First-principles data

zinc-blende ZnS, sulfur divacancy, in its lowest form at each charge; DD-r2SCAN (remark: not checked against measurements); transition level above valence band (+2/0): 1.95 eV; pressure coefficient of the transition level's height above the valence band (+2/0): -109 meV/GPa; pressure coefficient of the transition level's depth below the conduction band (+2/0): 170 meV/GPa
Al7BN8 (Cm), In substitutional on Al, an ordered alloy, on the 4b site with 4 N neighbours at a mean 1.90 Å; G0W0@r2SCAN + r2SCAN relaxation energies (remark: a charge may not be stable; the carriers may be the host's own; the host's gap may be too narrow; not converged with the cell's size; not checked against measurements); transition level above valence band (-1/-2): 5.15 eV